triclinic Bi2Cl8CsCu (space group No. 2) by r2SCAN+rVV10 -> NN Cu–Cl separation 2.08 angstrom, NN Bi–Cl separation 2.58 angstrom, NN Cs–Cl separation 3.37 angstrom